Computed values

ωB97M(2)//PBE0-D3(BJ) predicts that the gas-phase reaction W(CO)5(PEt3) → W(CO)5 + PEt3 (remark: this method missed its lab check) has a bond dissociation enthalpy at 298 K of 243.5 kJ/mol.

r2SCAN-D4//PBE0-D3(BJ) predicts that the gas-phase reaction AlHBr2 → AlHBr + Br (remark: not checked against measurements) has a bond dissociation enthalpy at 298 K of 413.8 kJ/mol.